Calculated properties

amorphous 2:1:3 indium-gallium-zinc oxide, Zn atom (bonded to 4 O; 3.12 Å from the defect) at an O vacancy holding one H (charge -1; as H on metal; the missing O was bonded to 2 In, 1 Ga and 1 Zn; nearest metals In at 2.0 Å, In at 2.2 Å, Zn at 2.5 Å, Ga at 3.0 Å and Zn at 3.1 Å) by LAK on r2SCAN geometries (remark: such values missed their lab check; a learned potential made the glass; metals trap two of the electrons, and in HSE06 such forms are almost never as stable as charge +1) -> ⁶⁷Zn quadrupolar coupling constant C_Q 30.4 MHz
•N≡Ga3 dangling bond with an added H, near the interface of Si3N4 on GaN(1-100), 0.8 Å into the GaN from interface 1 by DFT (r2SCAN) (remark: one site in one model; the carrier is trapped on other atoms nearby; a lower structure may be missing; not checked against measurements) -> energy required to remove the H atom to a free neutral atom at fixed defect charge 0 4.57 eV, H BE w.r.t. isolated atom (Fermi level at GaN VB maximum, positive = bound) 4.57 eV, hydrogen binding energy referenced to the isolated atom (Fermi energy at the center of the GaN bandgap, positive if favorable) 4.57 eV
alpha-alumina (space group No. 167), (F_O + Zn_Al) complex, charge -2, atom: F with 3 Al at 1.77 to 2.29 Å, 3 O at 2.16 to 2.29 Å and 1 Zn at 2.17 Å, part of the defect by r2SCAN ΔSCF (remark: such values missed their lab check, which had only other elements) -> F 1s core-level shift with respect to F_O in the +1 charge state -4.58 eV, initial-state component of the F 1s XPS chemical shift, referenced to fluorine substituting for oxygen in the +1 charge state -4.29 eV, F 1s XPS shift due to final-state effects (referenced to fluorine substituting for oxygen in the +1 charge state) -0.29 eV
aluminum nitride (space group No. 186), ordered alloy with yttrium at a site fraction x = 1/4 on the aluminum sublattice, wurtzite structure, neutral Al3YN4 cell of symmetry P3m1, Y fills whole (0001) planes, in tension along [0001], other stresses relaxed by DFT (r2SCAN) (remark: not checked against measurements; the cell distorts with no load, and only one orientation of that was followed; a plane has slipped, so the cell is no longer wurtzite; earlier instabilities weren't tested) -> relative change in theoretical tensile strength σth vs. the pure host -20.1 %